According to DD-RSH-CAM, a Ce-for-Si substitution in GeSi$_3$ [P$\bar{4}$m2] (ordered alloy, Wyckoff 2g, site coordination 2 Si + 2 Ge, d$_{avg}$ = 2.38 Å) (remark: this method missed its lab check) has a max. stable charge state q of 1 e and a lowest charge state that is stable of -1 e. According to r2SCAN+rVV10 with HSE06 band edges, interstitial Mo in Ge$_4$Se$_3$S [P$\bar{1}$] (alloy with an ordered atomic arrangement) (remark: a lower state may be missing; a further charge may be stable) has a max. stable charge state q of 3 e and a lowest charge state that is stable of -2 e. According to DD-RSH-CAM, interstitial Pt in Al$_4$Sb$_3$As [P$\bar{4}$3m] (alloy with an ordered atomic arrangement) (remark: a lower state may be missing; a charge may not be stable; this method missed its lab check) has a max. stable charge state q of 1 e and a lowest charge state that is stable of 0.00 e. At the HSE level, interstitial Pd in inverse spinel SnZn$_2$O$_4$ [P4$_1$22] (remark: a further charge may be stable; a lower state may be missing; this method missed its lab check) shows a max. stable charge state q of 4 e and a lowest charge state that is stable of 0.00 e. According to HSE, interstitial Pt in Zn$_3$MgSe$_4$ [P$\bar{4}$3m] (alloy with an ordered atomic arrangement) (remark: a lower state may be missing; this method missed its lab check) has a max. stable charge state q of 2 e and a lowest charge state that is stable of 0.00 e. At the DD-RSH-CAM level, interstitial P in Al$_2$SbAs [P$\bar{4}$m2] (alloy with an ordered atomic arrangement) (remark: a lower state may be missing; this method missed its lab check) shows a max. stable charge state q of 1 e and a lowest charge state that is stable of -1 e. At the r2SCAN with HSE06 band edges level, a Hf-for-Zn substitution in Zn$_4$SeS$_3$ [P$\bar{4}$3m] (alloy with an ordered atomic arrangement) shows a max. stable charge state q of 2 e and a lowest charge state that is stable of 0.00 e. According to r2SCAN with HSE06 band edges, interstitial Cu in Al$_3$GaP$_4$ [P$\bar{4}$3m] (alloy with an ordered atomic arrangement) (remark: a lower state may be missing) has a max. stable charge state q of 1 e and a lowest charge state that is stable of 0.00 e.